DFT results

Task: estimate the r2SCAN with semicore states result for a Zn atom (bonded to 4 O at 1.94 to 2.04 Å) (the 3rd highest in coupling of 3 such) in low-density amorphous structure of InGaZnO4 at 5.53 grams per cubic centimetre (defect-free, quenched sample 1) (remark: such values missed their lab check; a learned potential made the glass).
Answer: quadrupole coupling C_Q of ⁶⁷Zn -24.3 MHz